LAK on r2SCAN geometries predicts that an O atom (neighbours Ga at 1.93 Å (which has 4 O), In at 2.20 Å (5 O), In at 2.26 Å (5 O), In at 2.28 Å (5 O); 2.64 Å from the defect) at an O vacancy holding one H (charge -1; as H on metal; the missing O was bonded to 2 In and 1 Ga; nearest metals Ga at 1.8 Å, In at 2.2 Å, In at 2.5 Å, Ga at 3.2 Å and In at 3.5 Å) in low-density a-InGaZnO4 (ρ = 5.24 g/cm³) (remark: such values missed their lab check; a learned potential made the glass; metals trap two of the electrons, and in HSE06 such forms are almost never as stable as charge +1; includes a lasting rearrangement of the glass; the sign means little, as η is near 1) has a quadrupole coupling C_Q of ¹⁷O of -2.21 MHz and a field-gradient asymmetry η of 0.96.